Calculated properties

DFT-PBEsol predicts that a (0001) film of Au2InGa2 (about 13 Å thick (on the ordered crystal's own axes), with Ge for the outermost Ga) has a mean distance to the nearest neighbour of 2.617 Å, a height between the outermost atoms of 10.60 Å and a distance from a replaced site to the nearest atom of the rest of the film of 2.523 Å.
r2SCAN+D3(BJ) gives an ultrathin sheet of Sn₃SSe₅ (space group #8) (4 layers) a mean distance to the nearest neighbour of 2.664 Å, a height between the outermost atoms of 21.81 Å and a mean spacing of the layers of 6.206 Å.
DFT-PBE predicts that a (0001) slab of A-type yttrium sesquioxide (5.9 Å film) has a mean distance to the nearest neighbour of 2.284 Å, a distance between the film's outermost nuclei of 4.244 Å and a shortest distance between two atoms of 2.210 Å.
DFT-PBEsol predicts that a (11-20) slab of WSiC₂ (space group #160) (6.2 Å film) has a mean distance to the nearest neighbour of 1.879 Å, a distance between the film's outermost nuclei of 4.885 Å and a shortest distance between two atoms of 1.803 Å.
PBE+D3(BJ) predicts that an ultrathin sheet of ZrSSe (space group #156) (1 layer) has a mean distance to the nearest neighbour of 2.604 Å, a height between the outermost atoms of 3.047 Å and a lattice constant a of 3.704 Å.
DFT-PBE predicts that a (100) slab of Ni₂InBi (space group #31) (4.1 Å film) has a mean distance to the nearest neighbour of 2.542 Å, a distance between the film's outermost nuclei of 3.651 Å and a shortest distance between two atoms of 2.500 Å.
PBE+D3(BJ) gives an ultrathin sheet of Fe₂PBr (space group #99) (2 layers) a mean distance to the nearest neighbour of 2.355 Å, a height between the outermost atoms of 9.114 Å and a mean spacing of the layers of 5.766 Å.
DFT-PBEsol predicts that a (010) slab of titanium monosilicide (space group #65) (16.4 Å film) has a mean distance to the nearest neighbour of 2.623 Å, a distance between the film's outermost nuclei of 14.41 Å and a shortest distance between two atoms of 2.623 Å.
PBE+D3(BJ) predicts that an ultrathin sheet of tin(II) oxide (space group #31) (1 layer) has a mean distance to the nearest neighbour of 2.148 Å, a height between the outermost atoms of 2.667 Å, a lattice constant a of 3.387 Å and a lattice constant b of 3.905 Å.
DFT-PBE predicts that a (11-20) slab of NbVN₂ (space group #187) (7.2 Å film) has a mean distance to the nearest neighbour of 2.032 Å, a distance between the film's outermost nuclei of 5.730 Å and a shortest distance between two atoms of 1.911 Å.
DFT-r2SCAN predicts that a (100) slab of W₂MoSi₆ (space group #12) (3.9 Å film) has a mean distance to the nearest neighbour of 2.426 Å, a distance between the film's outermost nuclei of 2.788 Å and a shortest distance between two atoms of 2.295 Å.
DFT-PBEsol predicts that the (11-20) surface of WC-type TaC (space group P-6m2) (6.0 Å film) has a mean distance to the nearest neighbour of 2.106 Å, a distance between the film's outermost nuclei of 4.321 Å and a shortest distance between two atoms of 2.033 Å.
DFT-PBEsol gives a (010) slab of TiGeO₄ (space group #65) (9.6 Å film) a mean distance to the nearest neighbour of 1.879 Å, a distance between the film's outermost nuclei of 8.918 Å and a shortest distance between two atoms of 1.811 Å.
DFT-PBEsol predicts that a thin (11-20)-oriented layer of AlCu (about 10 Å thick, with In for the outermost Al) has a mean distance to the nearest neighbour of 2.506 Å, a height between the outermost atoms of 9.326 Å and a distance from a replaced site to the nearest atom of the rest of the film of 2.675 Å.
DFT-PBE gives the (10-10) surface of PdCo2 (space group P-3m1) (9.1 Å film) a mean distance to the nearest neighbour of 2.435 Å, a distance between the film's outermost nuclei of 7.620 Å and a shortest distance between two atoms of 2.322 Å.
DFT-PBE gives a (111) slab of L12 Fe₃Pt (space group #221) (8.6 Å film) a mean distance to the nearest neighbour of 2.616 Å, a distance between the film's outermost nuclei of 6.468 Å and a shortest distance between two atoms of 2.593 Å.
DFT-PBEsol gives a (001) film of TaB (about 8 Å thick, with Nb for the outermost Ta) a mean distance to the nearest neighbour of 2.058 Å, a height between the outermost atoms of 6.172 Å and a distance from a replaced site to the nearest atom of the rest of the film of 2.312 Å.
DFT-PBEsol gives a (110) slab of Pb₃SeTe₂ (space group #139) (6.3 Å film) a mean distance to the nearest neighbour of 2.921 Å, a distance between the film's outermost nuclei of 3.409 Å and a shortest distance between two atoms of 2.774 Å.
DFT-PBEsol gives a (11-20) slab of MgZnO₂ (space group #156) (9.8 Å film) a mean distance to the nearest neighbour of 1.929 Å, a distance between the film's outermost nuclei of 8.236 Å and a shortest distance between two atoms of 1.869 Å.
DFT-PBE predicts that a (110) slab of B2 TiRu (space group #221) (6.5 Å film) has a mean distance to the nearest neighbour of 2.616 Å, a distance between the film's outermost nuclei of 4.329 Å and a shortest distance between two atoms of 2.576 Å.
DFT-PBE predicts that the (010) surface of Hf4CN3 (space group C2/m) (8.1 Å film) has a mean distance to the nearest neighbour of 2.181 Å, a distance between the film's outermost nuclei of 6.479 Å and a shortest distance between two atoms of 2.121 Å.
DFT-PBE gives a (10-10) slab of LaY (space group #166) (7.4 Å film) a mean distance to the nearest neighbour of 3.465 Å, a distance between the film's outermost nuclei of 5.869 Å and a shortest distance between two atoms of 3.419 Å.
DFT-PBEsol gives a (100) slab of YNiSi₃ (space group #65) (5.8 Å film) a mean distance to the nearest neighbour of 2.399 Å, a distance between the film's outermost nuclei of 4.084 Å and a shortest distance between two atoms of 2.211 Å.
DFT (LDA) predicts that a (110) slab of Cr₃Te (space group #225) (4.2 Å film) has a mean distance to the nearest neighbour of 2.202 Å, a distance between the film's outermost nuclei of 3.508 Å and a shortest distance between two atoms of 2.028 Å.
r2SCAN+D3(BJ) gives an ultrathin sheet of InGaSSe (space group #186) (2 layers) a mean distance to the nearest neighbour of 2.491 Å, a height between the outermost atoms of 13.13 Å and a mean spacing of the layers of 8.166 Å.
r2SCAN+rVV10 predicts that an ultrathin sheet of Sn₂PtS₃Se₃ (space group #8) (1 layer) has a mean distance to the nearest neighbour of 2.517 Å, a height between the outermost atoms of 3.204 Å, a lattice constant a of 3.690 Å and a lattice constant b of 19.05 Å.
DFT-PBEsol gives a (11-20) slab of SrIn₂P₂ (space group #194) (6.1 Å film) a mean distance to the nearest neighbour of 2.600 Å, a distance between the film's outermost nuclei of 4.269 Å and a shortest distance between two atoms of 2.454 Å.
DFT-PBEsol predicts that a (010) slab of TaNbO₅ (space group #8) (5.8 Å film) has a mean distance to the nearest neighbour of 1.870 Å, a distance between the film's outermost nuclei of 5.175 Å and a shortest distance between two atoms of 1.803 Å.
DFT-PBEsol gives a (111) slab of fluorite-type platinum dialuminide (space group #225) (3.4 Å film) a mean distance to the nearest neighbour of 2.481 Å, a distance between the film's outermost nuclei of 1.214 Å and a shortest distance between two atoms of 2.481 Å.
DFT-PBE gives a (0001) slab of AuAg₃ (space group #194) (4.8 Å film) a mean distance to the nearest neighbour of 2.928 Å, a distance between the film's outermost nuclei of 2.458 Å and a shortest distance between two atoms of 2.927 Å.
PBE+D3(BJ) gives an ultrathin sheet of Mo₃S₄Te₂ (space group #8) (1 layer) a mean distance to the nearest neighbour of 2.470 Å, a height between the outermost atoms of 3.551 Å, a lattice constant a of 3.269 Å and a lattice constant b of 16.86 Å.
DFT-PBEsol predicts that the (110) surface of CsCl-type LiPd (space group Pm-3m) (6.2 Å film) has a mean distance to the nearest neighbour of 2.497 Å, a distance between the film's outermost nuclei of 4.568 Å and a shortest distance between two atoms of 2.433 Å.